{"formula": "C18H16N2O2", "sg": "P-1", "xc": "r2SCAN+rVV10 shifted to the HSE06 gap", "refractive index n at 25° from [100] (λ = 589 nm)": 1.71, "RI at 589 nm (vibration direction 36° from b)": 1.84, "principal index of refraction at λ = 589 nm with vibration direction 26° from c": 2.34}